First-principles data

Si in Fd-3m, interstitial Ta at the Frank partial of vacancy type, Burgers vector 1/3⟨111⟩, line along ⟨110⟩, fault plane (111), core structure: 5/7 ring, with every atom fourfold, one defect per 15.4 Å of line by r2SCAN => nearest-neighbour distance of Ta in the bulk, charge state 0 2.45 Å, Löwdin partial charge of Ta in the bulk for the 0 charge state 0.03 e, Hirshfeld magnetic moment of Ta in the bulk in charge state 0 0.33 Bohr magnetons, ΔV_rel (bulk, q = 0) 6.5 Å³